First-principles data

Calculations on In6AlSb7 in I-4m2 with r²SCAN (remark: doubtful: the gap is so narrow that the bands may be inverted) yield a directionally averaged hole effective mass (harmonic mean) of 0.050 m0.

With GGA-PBEsol, we obtain for Rb4Pt2S2TeSe in Cm (remark: doubtful) a directionally averaged hole effective mass (harmonic mean) of 1.255 m0.

With GGA-PBEsol, we obtain for NaCaLaCl6 in P3 (remark: doubtful) a directionally averaged hole effective mass (harmonic mean) of 1.060 m0.

With r²SCAN, we obtain for Al4PAs2Sb in P-4m2 (remark: doubtful) a directionally averaged hole effective mass (harmonic mean) of 0.286 m0.

Calculations on Na2LiAg2AuC6 in C2 with HSE yield a directionally averaged hole effective mass (harmonic mean) of 2.417 m0, a Hill shear modulus of 15.62 GPa, an E_VRH of 40.68 GPa, a maximum zone-centre vibrational frequency of the computational cell of 2056 1/cm, a ΔE_mix vs. R32 Na2LiAg3C6 and R32 Na2LiAu3C6 of -1.686 meV per atom and a Poisson's ratio (Hill) of 0.302.

Calculations on PtTeClF in P-1 with rVV10 (remark: doubtful) yield a directionally averaged hole effective mass (harmonic mean) of 1.770 m0.

Calculations on Na2TlInF6 in R3 with r²SCAN (remark: doubtful) yield a directionally averaged hole effective mass (harmonic mean) of 3.351 m0.

With GLLB-SC, we obtain for MgGeS2 in R-3m a directionally averaged hole effective mass (harmonic mean) of 0.639 m0.

With GGA-PBEsol, we obtain for ordered Sn0.5Ge0.5S0.5Se0.5 in R3m (remark: doubtful: the gap is so narrow that the bands may be inverted) a directionally averaged hole effective mass (harmonic mean) of 0.259 m0.

With r2SCAN+rVV10, we obtain for Bi3ScSe3Te3 in R3m a directionally averaged hole effective mass (harmonic mean) of 0.871 m0.

With GGA-PBEsol, we obtain for Rb2AuCl in R3m a directionally averaged hole effective mass (harmonic mean) of 2.656 m0, a Hill shear modulus of 5.72 GPa, an E_VRH of 15.03 GPa, a C11 of 17.84 GPa and a C12 of 9.92 GPa.

With r2SCAN+SOC, we obtain for ZnHgS2 in P3m1 a directionally averaged hole effective mass (harmonic mean) of 0.491 m0.